DFT results

AM05 run on Mo6Ag in Fmmm finished: near-Fermi-level density of states (DOS, window half-width ≈ 0.2 eV) = 0.617 states/eV per atom
r²SCAN run on orthorhombic Pt5Sn in Cmmm, (100) facet, 10.0-Å-thick slab finished: near-Fermi-level density of states (DOS, window half-width ≈ 0.2 eV) = 0.696 states/eV per atom
HSE06 run on tetragonal Sc5Ag4Zn in P4/mmm, (110) facet, 7.2-Å-thick slab finished: near-Fermi-level density of states (DOS, window half-width ≈ 0.2 eV) = 0.760 states/eV per atom
r²SCAN run on tetragonal LaSc2Ga2 in I4/mmm, (100) facet, 6.6-Å-thick slab finished: near-Fermi-level density of states (DOS, window half-width ≈ 0.2 eV) = 1.304 states/eV per atom
GGA-PBEsol run on trigonal BaSrPt2Ga2 in P-3m1 finished: near-Fermi-level density of states (DOS, window half-width ≈ 0.2 eV) = 0.534 states/eV per atom, Voigt–Reuss–Hill shear modulus = 15.33 GPa, Young's modulus (Voigt–Reuss–Hill average) = 42.66 GPa, single-crystal elastic constant C11 = 114.8 GPa, single-crystal elastic constant C12 = 91.29 GPa, single-crystal elastic constant C13 = 43.09 GPa
PBEsol+SOC run on tetragonal Fe2GeSi in P4/mmm finished: near-Fermi-level density of states (DOS, window half-width ≈ 0.2 eV) = 0.336 states/eV per atom
HSE06 run on trigonal RhNi2Te6 in P-31m, (11-20) facet, 13.4-Å-thick slab finished: near-Fermi-level density of states (DOS, window half-width ≈ 0.2 eV) = 0.356 states/eV per atom
OFR2 run on hexagonal Zr3PtPd2Al3 in P-62m finished: near-Fermi-level density of states (DOS, window half-width ≈ 0.2 eV) = 0.695 states/eV per atom
GGA-PBEsol run on rhombohedral Pt2NiGe4 in R-3m, (11-20) facet, 5.9-Å-thick slab finished: near-Fermi-level density of states (DOS, window half-width ≈ 0.2 eV) = 0.509 states/eV per atom
r²SCAN+rVV10+SOC run on Hf2RhZn in P4/mmm, (110) surface, 7.0 Å film finished: near-Fermi-level density of states (DOS, window half-width ≈ 0.2 eV) = 0.665 states/eV per atom
r²SCAN run on ZrCu2In in Fm-3m, (110) surface, 6.7 Å film finished: near-Fermi-level density of states (DOS, window half-width ≈ 0.2 eV) = 0.621 states/eV per atom
r²SCAN+SOC run on tetragonal ZrTiPdIn in P4mm, (110) facet, 6.4-Å-thick slab finished: near-Fermi-level density of states (DOS, window half-width ≈ 0.2 eV) = 0.767 states/eV per atom
HSE06 run on trigonal LaAuZnAs2 in P3m1 finished: near-Fermi-level density of states (DOS, window half-width ≈ 0.2 eV) = 0.021 states/eV per atom
r²SCAN run on monoclinic Ca3Pt4Ga2 in C2/m, (010) facet, 4.2-Å-thick slab (remark: doubtful) finished: near-Fermi-level density of states (DOS, window half-width ≈ 0.2 eV) = 0.435 states/eV per atom
LDA run on orthorhombic CaLaNiCu in Amm2, (110) facet, 4.3-Å-thick slab finished: near-Fermi-level density of states (DOS, window half-width ≈ 0.2 eV) = 0.991 states/eV per atom
HSE06 run on TiNb2Ga2, thin (100)-oriented layer, about 14 Å thick, orientation given in the ordered crystal's axes, with aluminum in place of the outermost gallium finished: near-Fermi-level density of states (DOS, window half-width ≈ 0.2 eV) = 0.392 states/eV per atom, spin polarization around the Fermi energy = 0.69 %, maximum atom-resolved spin moment = 0.747 μ_B
TM run on rhombohedral TaV3Te8 in R-3m, two-dimensional (2D) nanosheet, 2 monolayers finished: near-Fermi-level density of states (DOS, window half-width ≈ 0.2 eV) = 0.422 states/eV per atom, spin polarization around the Fermi energy = 23.71 %, maximum atom-resolved spin moment = 1.452 μ_B
r²SCAN run on monoclinic Sc8C2O in C2/m, (110) facet, 16.8-Å-thick slab finished: near-Fermi-level density of states (DOS, window half-width ≈ 0.2 eV) = 1.117 states/eV per atom
v2-sregTM run on tetragonal NiBi4 in P4/nbm, (100) facet, 9.7-Å-thick slab finished: near-Fermi-level density of states (DOS, window half-width ≈ 0.2 eV) = 0.560 states/eV per atom
HSE06 run on MgIr4, thin (110)-oriented layer, ~13 Å thick ({210} of the parent cubic lattice) finished: near-Fermi-level density of states (DOS, window half-width ≈ 0.2 eV) = 0.527 states/eV per atom
HSE06 run on tetragonal Hf2NbAg in P4/mmm, (110) facet, 4.8-Å-thick slab finished: near-Fermi-level density of states (DOS, window half-width ≈ 0.2 eV) = 1.049 states/eV per atom
r²SCAN run on hexagonal TiBiSe2 in P-6m2, (11-20) facet, 3.5-Å-thick slab finished: near-Fermi-level density of states (DOS, window half-width ≈ 0.2 eV) = 0.429 states/eV per atom, maximum atom-resolved spin moment = 0.870 μ_B
GGA-PBEsol run on Zr3Se4, thin (001)-oriented layer, ~12 Å thick, outermost Se replaced by Te finished: near-Fermi-level density of states (DOS, window half-width ≈ 0.2 eV) = 0.441 states/eV per atom
mTASK run on tetragonal Mg4AgIn5 in P4/mmm finished: near-Fermi-level density of states (DOS, window half-width ≈ 0.2 eV) = 0.283 states/eV per atom
HSE03 run on SrNiCu2Ga4 in R-3m, (10-10) surface, 3.6 Å film finished: near-Fermi-level density of states (DOS, window half-width ≈ 0.2 eV) = 0.359 states/eV per atom
WC run on tetragonal TaNbMoMn in P4mm, (110) facet, 13.2-Å-thick slab finished: near-Fermi-level density of states (DOS, window half-width ≈ 0.2 eV) = 0.873 states/eV per atom
r²SCAN+rVV10 run on tetragonal Ta2Co2Al in P4/mbm, (100) facet, 13.6-Å-thick slab finished: near-Fermi-level density of states (DOS, window half-width ≈ 0.2 eV) = 0.709 states/eV per atom
r²SCAN run on hexagonal Ti6Ga2As in P-62m, (10-10) facet, 6.0-Å-thick slab finished: near-Fermi-level density of states (DOS, window half-width ≈ 0.2 eV) = 1.553 states/eV per atom
HSE06 run on tetragonal FePt4Ni4 in I4/mmm finished: near-Fermi-level density of states (DOS, window half-width ≈ 0.2 eV) = 0.334 states/eV per atom, spin polarization around the Fermi energy = -42.90 %, maximum atom-resolved spin moment = 3.643 μ_B
optB86b-vdW run on tetragonal YbNi2Si2 in I4/mmm, (100) facet, 7.8-Å-thick slab (remark: doubtful) finished: near-Fermi-level density of states (DOS, window half-width ≈ 0.2 eV) = 0.501 states/eV per atom
HSE06 run on trigonal Au2Zn3 in P-3m1, (11-20) facet, 8.6-Å-thick slab (remark: doubtful) finished: near-Fermi-level density of states (DOS, window half-width ≈ 0.2 eV) = 0.262 states/eV per atom
WC run on MoCr, thin (110)-oriented layer, ~10 Å thick, outermost Cr replaced by Fe finished: near-Fermi-level density of states (DOS, window half-width ≈ 0.2 eV) = 0.968 states/eV per atom, spin polarization around the Fermi energy = 1.60 %